{"formula": "oxidative addition Mo(CO)5(g) + SiH4(g) → MoH(SiH3)(CO)5(g)", "xc": "CCSD(T)//ωB97X-D3(BJ)", "remark": "the same calculation in ωB97M-V missed its lab check on transition metals' reaction enthalpies; a species has a lower, rearranged form", "298 K reaction enthalpy [kJ mol⁻¹]": -26.5}
{"formula": "1e⁻/1H⁺ reduction of [VOF(OH)(H2O)3]⁺(aq) to [VOF(H2O)4]⁺(aq)", "xc": "r2SCAN-D4/SMD//B3LYP-D4 with 12 explicit outer waters", "remark": "the method's mean absolute error on like measurements is 0.30 V", "standard reduction potential vs. SHE [V]": 0.67}
{"formula": "the reaction NH* → H* + N* on Ru(10-15)", "xc": "r2SCAN+rVV10//rev-vdW-DF2", "remark": "the same calculation in rev-vdW-DF2 missed its lab check", "reaction barrier measured from the adsorbed reactant [eV]": 1.07}
{"formula": "InGaZnO4 quenched into the amorphous state at 270 K ps⁻¹", "case": "O atom (bonded to 2 In and 1 Ga; 2.39 Å from the defect) at interstitial H (charge -1; as H on metal; nearest metals Ga at 1.6 Å, Ga at 2.0 Å, In at 2.6 Å, Zn at 3.5 Å and Zn at 3.5 Å)", "xc": "DFT (r2SCAN)", "remark": "such values missed their lab check; a learned potential made the glass; usually not the lowest form at this charge", "¹⁷O C_Q [MHz]": 5.76, "electric field gradient asymmetry parameter": 0.41}
{"formula": "diamond cubic Si", "sg": "Fd-3m", "case": "(Pt_Si + O_i) complex, charge +1, Cs symmetry, atom: the defect's O, with 2 Si as neighbours", "xc": "DFT (r2SCAN)", "highest single-atom vibrational wavenumber with all other atoms frozen [1/cm]": 1012, "single-atom vibrational frequency along the axis of intermediate stiffness with all other atoms frozen [1/cm]": 167, "Einstein-oscillator wavenumber ν̃_E for one atom vibrating along its axis of smallest force constant in an otherwise rigid lattice [1/cm]": 137}
{"formula": "isolated slab with 8 metal-atom layers built from bulk P42/nmc HfO2 in the (100) orientation", "case": "indexing cell 3.6 Å × 3.6 Å × 5.2 Å, H2O uptake of 2 per 37 Å² per side", "xc": "one-shot HSE06 on r2SCAN+rVV10 orbitals and geometries", "remark": "this method missed its lab check; sensitive to the arrangement of H; the k-mesh can miss a band edge", "ionisation energy I from bulk Ev (mean of top and bottom faces) [eV]": 6.19}
{"formula": "free-standing (-101) slab of monoclinic (P21/c) Hf0.5Zr0.5O2 with 8 cation layers", "case": "Hf/Zr in alternate layers, double-sided adsorption, 4 H2O per side, cell area 35 Å²", "xc": "one-shot HSE06 on r2SCAN+rVV10 orbitals and geometries", "remark": "not checked against measurements; some molecules are loosely bound and turn easily; sensitive to the arrangement of H; the k-mesh can miss a band edge", "χ (bulk CBM, two-surface average) [eV]": 2.23}
{"formula": "gas-phase reaction SiH3(NEt2) → SiH4 + EtN=CHMe", "xc": "CCSD(T)//PBE0-D3(BJ)", "remark": "not checked against measurements", "ΔH_298K for the reaction [kJ mol⁻¹]": 110.2}
{"formula": "wurtzite Al0.75Sc0.25N doped with Hf (6.25% of cation sites), charge-compensated by cation vacancies (2.08% of cation sites)", "case": "(0001) film, equibiaxial strain +2%, one SQS realization (Al32Sc12Hf3N48), single polarization domain", "xc": "r2SCAN+rVV10", "remark": "not checked against measurements", "elastic stiffness constant C11 [GPa]": 288, "elastic stiffness constant C12 [GPa]": 138, "elastic stiffness constant C13 [GPa]": 126, "elastic stiffness constant C33 [GPa]": 173, "elastic stiffness constant C44 [GPa]": 120}
{"formula": "SiHCl* → SiCl* + H* on Cu(111)", "xc": "optB88-vdW//rev-vdW-DF2", "remark": "not checked against measurements", "reaction energy with each species adsorbed separately [eV]": -0.05}
{"formula": "Ta(NMe2)5 adsorbed on bare Ge(100), with buckled dimers (p(2×2))", "case": "coverage 0.78 per nm², reacted: split into TaC8H24N4 (on Ge) and C2H6N (on Ge), 1 Ta-N bond opened", "xc": "r2SCAN+rVV10", "remark": "this method missed its lab check; other products may be lower", "adsorption energy of the reacted state relative to the gas-phase molecule (negative if exothermic) [eV]": -2.09}
{"formula": "process HfCl3(OCH2CF3)(g) + e⁻ → HfCl2(OCH2CF3)⁺(g, rearranged) + Cl(g) + 2e⁻", "xc": "r2SCAN-D4//ωB97X-D3(BJ)", "remark": "not checked against measurements", "minimum energy thermochemically required for the reaction at 0 K [eV]": 11.90}
{"formula": "hydroxylated monoclinic ZrO2(-111), with 4.5 bridging OH per nm²", "case": "reaction [C4H9S]* + Hf(NMe2)4 → NMe2* + [C4H9S]Hf(NMe2)3 (Hf(NMe2)4 = tetrakis(dimethylamido)hafnium) at a full inhibitor layer of butanethiol (bound by BuSH + OH* → C4H9S* + H2O; 3.0 per nm²), 1.33 nm² cell, gas at 10 Pa", "xc": "transition-state theory on rev-vdW-DF2//r2SCAN+rVV10", "remark": "not checked against measurements; no saddle was found; the products lie above the transition state; with estimated vibrations", "log10 of the fraction of impinging molecules that react at 250 °C": -10.4}
{"formula": "TiN", "sg": "Fm-3m", "case": "Au on N's site", "xc": "PBEsol on r2SCAN geometries", "remark": "not checked against measurements", "solution energy of Au relative to bulk Au and N2 [eV]": 8.19}
{"formula": "gas-phase dissociative ionization e⁻ + ZrCl3(SMe) → ZrCl3⁺ + SMe + 2 e⁻", "xc": "PBE0-D3(BJ)//ωB97X-D3(BJ)", "remark": "not checked against measurements", "minimum energy thermochemically required for the reaction at 0 K [eV]": 11.35}
{"formula": "Al", "sg": "Fm-3m", "case": "substitutional-interstitial W-O pair (W on the Al site), 108-atom host supercell", "xc": "RPBE on rescaled r2SCAN geometries", "remark": "not checked against measurements; takes r2SCAN's k-mesh correction, which is too large for this functional; may not be converged with the k-mesh; only an order of magnitude, with no vibrational entropy", "base-10 logarithm of the mass-action constant for pair formation at 100 °C (dilute solution, concentrations per host atom)": 2.4, "base-10 logarithm of the mass-action constant for pair formation at 400 °C (dilute solution, concentrations per host atom)": 1.9}
{"formula": "gas-phase electron-impact dissociative ionization e + WClBr → WCl⁺ + Br + 2e", "xc": "r2SCAN-D4//ωB97X-D3(BJ)", "remark": "not checked against measurements; a ground state's spin is unsure", "minimum energy thermochemically required for the reaction at 0 K [eV]": 11.93}
{"formula": "the reaction CH3C(O)CC(CH)O* → CH2C(O)CC(CH)O* + H* on Mo(110)", "xc": "harmonic transition-state theory on optB88-vdW//rev-vdW-DF2", "remark": "the same calculation in rev-vdW-DF2 missed its lab check on barriers", "lg(k_fwd/s⁻¹) at 200 °C": 4.2, "lg(k_fwd/s⁻¹) at 300 °C": 5.7, "lg(k_fwd/s⁻¹) at 400 °C": 6.7, "log₁₀(k_−1/s⁻¹), reverse step, per site with θ = 1 for each reacting adsorbate, T = 300 °C": 5.2}
{"formula": "interstitial H in amorphous In-Ga-Zn oxide (In:Ga:Zn = 3:2:1)", "case": "charge +1, as a hydroxyl whose O is bonded to In at 2.20 Å, In at 2.21 Å, with the next O 1.71 Å from H", "xc": "DFT (r2SCAN)", "remark": "a learned potential made the glass; this method's wavenumbers just missed their lab check", "harmonic wavenumber of the O–H stretching mode [1/cm]": 3031, "d_O-H [Å]": 1.002, "Bader charge on H [e]": 0.61}
{"formula": "one Pd adatom on a free-standing one-layer h-BN sheet with a single B vacancy whose 3 rim atoms are O in place of the host atoms", "case": "adsorption geometry, 71-atom sheet under periodic boundary conditions", "xc": "HSE06+rVV10 on r2SCAN+rVV10 geometries", "top filled electronic level, measured from the vacuum level on the side where the atom sits [eV]": -5.32, "LUMO energy referenced to vacuum at the atom-bearing face [eV]": -2.13}
{"formula": "wurtzite GaN", "case": "(Fe_Ga + V_Ga) complex, charge -3, spin 5/2, about C1 symmetry, nucleus: Ga with 4 N at 1.93 to 1.96 Å, 3.18 Å from the atom with the most spin", "xc": "PBEsol on HSE06 geometries", "⁶⁹Ga quadrupole coupling constant [MHz]": -7.41, "spin density integrated over the atom's Voronoi cell [electrons]": 0.013}
{"formula": "β-Si3N4", "case": "C_i, spin state with total moment 1 μB for defect charge +3 and 0 μB for defect charge +2, metastable form of the defect at charge +2", "xc": "hybrid DFT (HSE06)", "(3+/2+) thermodynamic transition level above the valence band edge [eV]": 0.57, "(3+/2+) thermodynamic transition level below the conduction band edge [eV]": 5.19}
{"formula": "first intermediate in the aqueous cleavage of the Zn-O bond of Zn(OH)(H2O)2-OSn(OH)3 (a cluster model of an oxide of In, Ga, Zn or Sn, such as IGZO or ITO) by HF2⁻", "case": "3 further explicit waters, etchant at 1 mol/L, a path on which the metal first binds the new group; at this point: with the bond whole and a new group other than water on the metal", "xc": "B3LYP-D4/C-PCM", "Zn–O_LG distance (LG: leaving group) [Å]": 1.967, "new Zn–F bond length [Å]": 1.901, "entering group–reaction centre–leaving group bond angle [degrees]": 116}
{"formula": "amorphous InGaZnO_x (In/Ga/Zn molar ratio 1/3/2)", "case": "Ga atom (with a share of the trapped electrons; neighbours O at 1.87, 1.90 and 1.91 Å; nearest metal Ga at 2.49 Å; 4.19 Å from the defect) at interstitial H (charge -1; as a hydroxyl; nearest metals Zn at 2.3 Å, Ga at 2.4 Å, Ga at 2.4 Å, In at 2.8 Å and In at 3.2 Å)", "xc": "DFT (r2SCAN)", "remark": "such values missed their lab check; a learned potential made the glass; metals trap two of the electrons, and in HSE06 such forms are almost never as stable as charge +1; includes a lasting rearrangement of the glass", "quadrupole interaction constant C_Q of the ⁷¹Ga nucleus [MHz]": -20.4, "electric field gradient asymmetry parameter": 0.52}